DFT results

According to r²SCAN+rVV10, Zn3BaO4 in I-42m, #121 has a total magnetic moment per atom of 0.00 Bohr magnetons per atom.
According to r²SCAN+rVV10, ordered Rb0.5K0.5LaS2 in Pnma, #62 has a shear modulus of 24 GPa and a Young's modulus (Y) of 60 GPa.
According to r²SCAN, the (0001) facet of Zr8K3O8N4 in P-3m1, #164 has a γ_surf of 0.39 J m-2.
At the r²SCAN level, BiLa2O2 in I4/mmm, #139 shows an elongation ratio of the Wulff shape of 1.1, a flatness of the Wulff construction of 1, a relative area of the most exposed facet family in the Wulff construction of 52 %, a ⟨γ⟩_Wulff of 0.71 J m-2, a formation energy of a 5-nanometer particle of -2.790 eV atom⁻¹ and an ECS sphericity of 0.91.